First-principles data

thermal atomic layer deposition of Mo on Mo(110) using MoI4, O2 and H2, pulsed in that order, doses: 10 Pa for 2 s then 100 Pa for 10 s then 100 Pa for 10 s, with 5 s purges | a mean-field microkinetic model on rev-vdW-DF2 (worse than guessing on published processes) (remark: this model missed its lab check; saturation is unsure, as dense layers rebuild the surface; no growth of Mo, with solid MoO2 favoured; that may be false, as this functional puts deposition too far uphill; the outcome rests on a by-product's vapour pressure, which is very unsure) | net Mo loading per cycle at T = 400 °C: 0.00 atoms/nm²